{"formula": "an isolated pair of neutral K and Sb atoms", "case": "lowest electronic state found, head-on collision, by centre-of-mass energy", "xc": "scalar-relativistic r2SCAN", "remark": "not checked against measurements", "distance of closest approach (at 1 eV) [Å]": 2.349, "distance of closest approach (at 3 eV) [Å]": 2.122, "distance of closest approach (at 10 eV) [Å]": 1.759, "distance of closest approach (at 30 eV) [Å]": 1.459, "distance of closest approach (at 100 eV) [Å]": 1.139, "distance of closest approach (at 300 eV) [Å]": 0.851}
{"formula": "He–Ta pair (neutral atoms, isolated)", "case": "lowest electronic state found, head-on collision, by centre-of-mass energy", "xc": "scalar-relativistic LDA", "remark": "not checked against measurements; lacks spin-orbit coupling, which matters here", "distance of closest approach (at 1 eV) [Å]": 1.567, "distance of closest approach (at 3 eV) [Å]": 1.373, "distance of closest approach (at 10 eV) [Å]": 1.143, "distance of closest approach (at 30 eV) [Å]": 0.912, "distance of closest approach (at 100 eV) [Å]": 0.662}
{"formula": "P–Zr pair (neutral atoms, isolated)", "case": "lowest electronic state found, head-on collision, by centre-of-mass energy", "xc": "scalar-relativistic Hartree-Fock", "remark": "not checked against measurements", "distance of closest approach (at 1 eV) [Å]": 1.873, "distance of closest approach (at 3 eV) [Å]": 1.781, "distance of closest approach (at 10 eV) [Å]": 1.575, "distance of closest approach (at 30 eV) [Å]": 1.324, "distance of closest approach (at 100 eV) [Å]": 1.039, "distance of closest approach (at 300 eV) [Å]": 0.776}
{"formula": "an isolated pair of neutral B and Cr atoms", "case": "lowest electronic state found, head-on collision, by centre-of-mass energy", "xc": "scalar-relativistic MP2", "remark": "not checked against measurements", "distance of closest approach (at 1 eV) [Å]": 1.359, "distance of closest approach (at 3 eV) [Å]": 1.313, "distance of closest approach (at 10 eV) [Å]": 1.092, "distance of closest approach (at 30 eV) [Å]": 0.897, "distance of closest approach (at 100 eV) [Å]": 0.688, "distance of closest approach (at 300 eV) [Å]": 0.4974}
{"formula": "Hf–Pt pair (neutral atoms, isolated)", "case": "lowest electronic state found, head-on collision, by centre-of-mass energy", "xc": "scalar-relativistic MP2", "remark": "not checked against measurements", "distance of closest approach (at 300 eV) [Å]": 0.987}
{"formula": "S–Fe pair (neutral atoms, isolated)", "case": "lowest electronic state found, head-on collision, by centre-of-mass energy", "xc": "scalar-relativistic ωB97M-V", "remark": "not checked against measurements", "distance of closest approach (at 1000 eV) [Å]": 0.4678, "distance of closest approach (at 3000 eV) [Å]": 0.3117}
{"formula": "an isolated pair of neutral S and Sr atoms", "case": "lowest electronic state found, head-on collision, by centre-of-mass energy", "xc": "scalar-relativistic Hartree-Fock", "remark": "not checked against measurements", "distance of closest approach (at 1000 eV) [Å]": 0.530, "distance of closest approach (at 3000 eV) [Å]": 0.3542}
{"formula": "Ge–Os pair (neutral atoms, isolated)", "case": "lowest electronic state found, head-on collision, by centre-of-mass energy", "xc": "scalar-relativistic LDA", "remark": "not checked against measurements; lacks spin-orbit coupling, which matters here", "distance of closest approach (at 1 eV) [Å]": 1.696, "distance of closest approach (at 3 eV) [Å]": 1.651, "distance of closest approach (at 10 eV) [Å]": 1.537, "distance of closest approach (at 30 eV) [Å]": 1.364, "distance of closest approach (at 100 eV) [Å]": 1.119}
{"formula": "Te–Os pair (neutral atoms, isolated)", "case": "lowest electronic state found, head-on collision, by centre-of-mass energy", "xc": "scalar-relativistic CCSD(T)", "remark": "not checked against measurements; lacks spin-orbit coupling, which matters here", "distance of closest approach (at 1 eV) [Å]": 1.949, "distance of closest approach (at 3 eV) [Å]": 1.875, "distance of closest approach (at 10 eV) [Å]": 1.721, "distance of closest approach (at 30 eV) [Å]": 1.524, "distance of closest approach (at 100 eV) [Å]": 1.263}
{"formula": "Sc–W pair (neutral atoms, isolated)", "case": "lowest electronic state found, head-on collision, by centre-of-mass energy", "xc": "scalar-relativistic MP2", "remark": "not checked against measurements; lacks spin-orbit coupling, which matters here; far from CCSD(T), as second order isn't enough", "distance of closest approach (at 3 eV) [Å]": 1.593, "distance of closest approach (at 10 eV) [Å]": 1.459}
{"formula": "Nb–Bi pair (neutral atoms, isolated)", "case": "lowest electronic state found, head-on collision, by centre-of-mass energy", "xc": "scalar-relativistic CCSD(T)", "remark": "not checked against measurements; lacks spin-orbit coupling, which matters here", "distance of closest approach (at 1 eV) [Å]": 2.085, "distance of closest approach (at 3 eV) [Å]": 2.000, "distance of closest approach (at 10 eV) [Å]": 1.816, "distance of closest approach (at 100 eV) [Å]": 1.275, "distance of closest approach (at 300 eV) [Å]": 1.001}
{"formula": "In–W pair (neutral atoms, isolated)", "case": "lowest electronic state found, head-on collision, by centre-of-mass energy", "xc": "scalar-relativistic MP2", "remark": "not checked against measurements; lacks spin-orbit coupling, which matters here", "distance of closest approach (at 1 eV) [Å]": 2.158, "distance of closest approach (at 3 eV) [Å]": 2.013, "distance of closest approach (at 30 eV) [Å]": 1.526, "distance of closest approach (at 100 eV) [Å]": 1.234}
{"formula": "Xe–Tl pair (neutral atoms, isolated)", "case": "lowest electronic state found, head-on collision, by centre-of-mass energy", "xc": "scalar-relativistic MP2", "remark": "not checked against measurements", "distance of closest approach (at 300 eV) [Å]": 1.058, "distance of closest approach (at 3000 eV) [Å]": 0.579}
{"formula": "Sr–Tl pair (neutral atoms, isolated)", "case": "lowest electronic state found, head-on collision, by centre-of-mass energy", "xc": "scalar-relativistic CCSD(T)", "remark": "not checked against measurements", "distance of closest approach (at 300 eV) [Å]": 0.981, "distance of closest approach (at 1000 eV) [Å]": 0.730, "distance of closest approach (at 3000 eV) [Å]": 0.529}
{"formula": "B–V pair (neutral atoms, isolated)", "case": "lowest electronic state found, head-on collision, by centre-of-mass energy", "xc": "scalar-relativistic MP2", "remark": "not checked against measurements", "distance of closest approach (at 3000 eV) [Å]": 0.1852}
{"formula": "Pd–Cs pair (neutral atoms, isolated)", "case": "lowest electronic state found, head-on collision, by centre-of-mass energy", "xc": "scalar-relativistic LDA", "remark": "not checked against measurements", "distance of closest approach (at 1 eV) [Å]": 1.915, "distance of closest approach (at 3 eV) [Å]": 1.836, "distance of closest approach (at 10 eV) [Å]": 1.674, "distance of closest approach (at 30 eV) [Å]": 1.470, "distance of closest approach (at 100 eV) [Å]": 1.215, "distance of closest approach (at 300 eV) [Å]": 0.980}
{"formula": "N–Cd pair (neutral atoms, isolated)", "case": "lowest electronic state found, head-on collision, by centre-of-mass energy", "xc": "scalar-relativistic MP2", "remark": "not checked against measurements", "distance of closest approach (at 1000 eV) [Å]": 0.4407, "distance of closest approach (at 3000 eV) [Å]": 0.2834}
{"formula": "Ne–Fe pair (neutral atoms, isolated)", "case": "lowest electronic state found, head-on collision, by centre-of-mass energy", "xc": "scalar-relativistic CCSD(T)", "remark": "not checked against measurements", "distance of closest approach (at 1 eV) [Å]": 1.964, "distance of closest approach (at 3 eV) [Å]": 1.610, "distance of closest approach (at 10 eV) [Å]": 1.329, "distance of closest approach (at 30 eV) [Å]": 1.088, "distance of closest approach (at 100 eV) [Å]": 0.819, "distance of closest approach (at 300 eV) [Å]": 0.590}
{"formula": "an isolated pair of neutral Xe and Cs atoms", "case": "lowest electronic state found, head-on collision, by centre-of-mass energy", "xc": "scalar-relativistic Hartree-Fock", "remark": "not checked against measurements", "distance of closest approach (at 1000 eV) [Å]": 0.761, "distance of closest approach (at 3000 eV) [Å]": 0.541}
{"formula": "Co–Sn pair (neutral atoms, isolated)", "case": "lowest electronic state found, head-on collision, by centre-of-mass energy", "xc": "scalar-relativistic MP2", "remark": "not checked against measurements; less sure, as one determinant describes the pair poorly; far from CCSD(T), as second order isn't enough", "distance of closest approach (at 1 eV) [Å]": 1.976, "distance of closest approach (at 3 eV) [Å]": 1.677}
{"formula": "an isolated pair of neutral Cr and Mn atoms", "case": "lowest electronic state found, head-on collision, by centre-of-mass energy", "xc": "scalar-relativistic LDA", "remark": "not checked against measurements", "distance of closest approach (at 1 eV) [Å]": 1.347, "distance of closest approach (at 3 eV) [Å]": 1.300, "distance of closest approach (at 10 eV) [Å]": 1.201, "distance of closest approach (at 30 eV) [Å]": 1.064, "distance of closest approach (at 100 eV) [Å]": 0.869, "distance of closest approach (at 300 eV) [Å]": 0.685}
{"formula": "an isolated pair of neutral Mo and Au atoms", "case": "lowest electronic state found, head-on collision, by centre-of-mass energy", "xc": "scalar-relativistic Hartree-Fock", "remark": "not checked against measurements", "distance of closest approach (at 1000 eV) [Å]": 0.734, "distance of closest approach (at 3000 eV) [Å]": 0.536}
{"formula": "Li–Rh pair (neutral atoms, isolated)", "case": "lowest electronic state found, head-on collision, by centre-of-mass energy", "xc": "scalar-relativistic LDA", "remark": "not checked against measurements", "distance of closest approach (at 1 eV) [Å]": 1.389, "distance of closest approach (at 3 eV) [Å]": 1.279, "distance of closest approach (at 10 eV) [Å]": 1.106, "distance of closest approach (at 30 eV) [Å]": 0.918, "distance of closest approach (at 100 eV) [Å]": 0.692, "distance of closest approach (at 300 eV) [Å]": 0.496}
{"formula": "an isolated pair of neutral Be and Co atoms", "case": "lowest electronic state found, head-on collision, by centre-of-mass energy", "xc": "scalar-relativistic ωB97M-V", "remark": "not checked against measurements", "distance of closest approach (at 1000 eV) [Å]": 0.2897, "distance of closest approach (at 3000 eV) [Å]": 0.175}
{"formula": "isolated neutral Os–Os atom pair", "case": "lowest electronic state found, head-on collision, by centre-of-mass energy", "xc": "scalar-relativistic Hartree-Fock", "remark": "not checked against measurements; lacks spin-orbit coupling, which matters here", "distance of closest approach (at 3 eV) [Å]": 1.989, "distance of closest approach (at 10 eV) [Å]": 1.701, "distance of closest approach (at 30 eV) [Å]": 1.459, "distance of closest approach (at 100 eV) [Å]": 1.217}
{"formula": "an isolated pair of neutral Ti and Xe atoms", "case": "lowest electronic state found, head-on collision, by centre-of-mass energy", "xc": "scalar-relativistic Hartree-Fock", "remark": "not checked against measurements", "distance of closest approach (at 1000 eV) [Å]": 0.617, "distance of closest approach (at 3000 eV) [Å]": 0.431}
{"formula": "Ne–Ir pair (neutral atoms, isolated)", "case": "lowest electronic state found, head-on collision, by centre-of-mass energy", "xc": "scalar-relativistic Hartree-Fock", "remark": "not checked against measurements", "distance of closest approach (at 300 eV) [Å]": 0.733, "distance of closest approach (at 1000 eV) [Å]": 0.521, "distance of closest approach (at 3000 eV) [Å]": 0.3563}
{"formula": "Tc–Cs pair (neutral atoms, isolated)", "case": "lowest electronic state found, head-on collision, by centre-of-mass energy", "xc": "scalar-relativistic Hartree-Fock", "remark": "not checked against measurements", "distance of closest approach (at 3000 eV) [Å]": 0.517}
{"formula": "Li–I pair (neutral atoms, isolated)", "case": "lowest electronic state found, head-on collision, by centre-of-mass energy", "xc": "scalar-relativistic Hartree-Fock", "remark": "not checked against measurements", "distance of closest approach (at 1000 eV) [Å]": 0.3402, "distance of closest approach (at 3000 eV) [Å]": 0.2063}
{"formula": "Cl–Rh pair (neutral atoms, isolated)", "case": "lowest electronic state found, head-on collision, by centre-of-mass energy", "xc": "scalar-relativistic LDA", "remark": "not checked against measurements", "distance of closest approach (at 1000 eV) [Å]": 0.555, "distance of closest approach (at 3000 eV) [Å]": 0.3807}
{"formula": "Ni–Cd pair (neutral atoms, isolated)", "case": "lowest electronic state found, head-on collision, by centre-of-mass energy", "xc": "scalar-relativistic ωB97M-V", "remark": "not checked against measurements", "distance of closest approach (at 1 eV) [Å]": 2.028, "distance of closest approach (at 3 eV) [Å]": 1.863, "distance of closest approach (at 10 eV) [Å]": 1.612, "distance of closest approach (at 30 eV) [Å]": 1.363, "distance of closest approach (at 100 eV) [Å]": 1.090, "distance of closest approach (at 300 eV) [Å]": 0.843}
{"formula": "W–Ir pair (neutral atoms, isolated)", "case": "lowest electronic state found, head-on collision, by centre-of-mass energy", "xc": "scalar-relativistic PBE0", "remark": "not checked against measurements; lacks spin-orbit coupling, which matters here", "distance of closest approach (at 1 eV) [Å]": 1.726, "distance of closest approach (at 3 eV) [Å]": 1.682, "distance of closest approach (at 10 eV) [Å]": 1.577, "distance of closest approach (at 30 eV) [Å]": 1.421, "distance of closest approach (at 100 eV) [Å]": 1.205}